Cd3Ga2Si2As2P2S4 (P2), gap: HSE06, wavelength: 532, thickness: 500; an independent-particle absorption spectrum (r2SCAN, shifted to HSE06's gap); computed optical absorption edge minus bandgap: 0.20 eV; optical constant n at 532 nm: 3.03; birefringence value (Δn) at λ = 532 nm: 0.100
RbTe2O6 (R-3m), gap: HSE06, wavelength: 589, thickness: 500; an independent-particle absorption spectrum (r2SCAN, shifted to HSE06's gap); computed optical absorption edge minus bandgap: 0.02 eV; optical constant n at 589 nm: 2.64; birefringence value (Δn) at λ = 589 nm: 0.304
Cd2AsI (P-4m2); an independent-particle absorption spectrum (r2SCAN+rVV10, shifted to HSE06's gap); computed optical absorption edge minus bandgap: 0.04 eV; birefringence value (Δn) at λ = 589 nm: 0.251; optical constant n at 589 nm: 2.96
InAlTe2 (#160); an independent-particle absorption spectrum (r2SCAN+rVV10, shifted to HSE06's gap); computed optical absorption edge minus bandgap: 0.99 eV; birefringence value (Δn) at λ = 589 nm: 0.017; optical constant n at 589 nm: 3.25
Hf8O15 (P1); an independent-particle absorption spectrum (r2SCAN, shifted to G0W0's gap); computed optical absorption edge minus bandgap: 0.08 eV; birefringence value (Δn) at λ = 230 nm: 0.146; optical constant n at 230 nm: 2.30
In2PTe (#164); an independent-particle absorption spectrum (r2SCAN+rVV10, shifted to HSE06's gap); computed optical absorption edge minus bandgap: 0.26 eV; birefringence value (Δn) at λ = 589 nm: 0.600; optical constant n at 589 nm: 3.83
Rb3MgTiBr9 (#156); an independent-particle absorption spectrum (r2SCAN, shifted to HSE06's gap); computed optical absorption edge minus bandgap: 0.09 eV; birefringence value (Δn) at λ = 589 nm: 0.037; optical constant n at 589 nm: 2.09
calcium metaniobate (CaNb2O6) (#147), gap: HSE06, wavelength: 589, thickness: 500; an independent-particle absorption spectrum (r2SCAN, shifted to HSE06's gap); computed optical absorption edge minus bandgap: 0.02 eV; optical constant n at 589 nm: 2.10; birefringence value (Δn) at λ = 589 nm: 0.246 [experiment: CaNb2O6 (fersmite, Pbcn): refractive index 2.08 (at 589 nm, middle principal value, natural mineral, about 6 wt% rare-earth oxides and 2 wt% TiO2)]
La3BeTiTe3S4 (#173); an independent-particle absorption spectrum (r2SCAN, shifted to HSE06's gap); computed optical absorption edge minus bandgap: 0.04 eV; birefringence value (Δn) at λ = 589 nm: 0.473; optical constant n at 589 nm: 3.20
Nb2V4O9 (#165), gap: HSE06, wavelength: 589, thickness: 30; an independent-particle absorption spectrum (r2SCAN+U, shifted to HSE06's gap); computed optical absorption edge minus bandgap: 0.05 eV; optical constant n at 589 nm: 3.58; birefringence value (Δn) at λ = 589 nm: 0.759
Ba6PtTi2O11 (Immm); an independent-particle absorption spectrum (r2SCAN+rVV10, shifted to HSE06's gap); computed optical absorption edge minus bandgap: 0.68 eV; birefringence value (Δn) at λ = 589 nm: 0.083; optical constant n at 589 nm: 2.24
Y3Zr9Pt9Au3Sb16 (#146); an independent-particle absorption spectrum (r2SCAN, shifted to HSE06's gap); computed optical absorption edge minus bandgap: 0.26 eV; birefringence value (Δn) at λ = 589 nm: 0.437; optical constant n at 589 nm: 5.23
Pb2ZnO3 (#36); an independent-particle absorption spectrum (r2SCAN, shifted to HSE06's gap); computed optical absorption edge minus bandgap: 0.05 eV; birefringence value (Δn) at λ = 589 nm: 0.045; optical constant n at 589 nm: 2.22
Mg2AsI6F (P-1); an independent-particle absorption spectrum (r2SCAN, shifted to HSE06's gap); computed optical absorption edge minus bandgap: 0.04 eV; birefringence value (Δn) at λ = 589 nm: 0.205; optical constant n at 589 nm: 2.37
MnFe2TiO6 (#146); r2SCAN+U; computed optical absorption edge minus bandgap: 0.05 eV; birefringence value (Δn) at λ = 589 nm: 0.079; optical constant n at 589 nm: 2.36
NaScTi15O32 (Pmm2), gap: HSE06, wavelength: 589, thickness: 500; an independent-particle absorption spectrum (r2SCAN, shifted to HSE06's gap); computed optical absorption edge minus bandgap: 0.04 eV; optical constant n at 589 nm: 2.03; birefringence value (Δn) at λ = 589 nm: 0.408
AlWO4 (#12); an independent-particle absorption spectrum (r2SCAN, shifted to G0W0's gap); computed optical absorption edge minus bandgap: 0.10 eV; birefringence value (Δn) at λ = 589 nm: 0.477; optical constant n at 589 nm: 2.35
LuNbO3 (#38); an independent-particle absorption spectrum (r2SCAN, shifted to HSE06's gap); computed optical absorption edge minus bandgap: 0.04 eV; birefringence value (Δn) at λ = 589 nm: 1.161; optical constant n at 589 nm: 2.91
alpha-Si3N4 (P31c), gap: HSE06, wavelength: 589, thickness: 500; an independent-particle absorption spectrum (r2SCAN, shifted to HSE06's gap); computed optical absorption edge minus bandgap: 0.43 eV; optical constant n at 589 nm: 1.98; birefringence value (Δn) at λ = 589 nm: 0.011 [experiment: refractive index 2.1 (α, single crystal)]
YZr2Pt2AuSb4 (#9); an independent-particle absorption spectrum (r2SCAN, shifted to HSE06's gap); computed optical absorption edge minus bandgap: 0.27 eV; birefringence value (Δn) at λ = 589 nm: 0.634; optical constant n at 589 nm: 5.13
gallium(II) oxide (GaO) (#61); an independent-particle absorption spectrum (r2SCAN, shifted to HSE06's gap); computed optical absorption edge minus bandgap: 0.02 eV; birefringence value (Δn) at λ = 589 nm: 0.180; optical constant n at 589 nm: 2.06
HgCdTe2 (P-4m2); an independent-particle absorption spectrum (r2SCAN+rVV10, shifted to HSE06's gap); computed optical absorption edge minus bandgap: 0.04 eV; birefringence value (Δn) at λ = 589 nm: 0.024; optical constant n at 589 nm: 3.43
Ca2Al3O6 (I-43m), gap: HSE06, wavelength: 589, thickness: 500; an independent-particle absorption spectrum (r2SCAN, shifted to HSE06's gap); computed optical absorption edge minus bandgap: 0.21 eV; optical constant n at 589 nm: 2.92; birefringence value (Δn) at λ = 589 nm: 0.000
La3AlTiTe7 (#173); an independent-particle absorption spectrum (r2SCAN, shifted to HSE06's gap); computed optical absorption edge minus bandgap: 0.02 eV; birefringence value (Δn) at λ = 589 nm: 0.442; optical constant n at 589 nm: 3.19